DFT results

Q: What does PBEsol on HSE06 geometries give for a Cl atom occupying an O lattice site in monoclinic ZrO2 (charge +2, spin 1/2, on the O site with 3 Zr at a mean 2.09 Å, about C1 symmetry, nucleus: Zr with 7 O at 2.06 to 2.30 Å and 1 Cl at 2.95 Å, 2.19 Å from the atom with the most spin) (remark: this charge is never the stable one; the isotropic part is numerically unsure by about 3 MHz; the isotropic part lacks core polarization)?
A: The isotropic ⁹¹Zr HFCC is 4.71 MHz.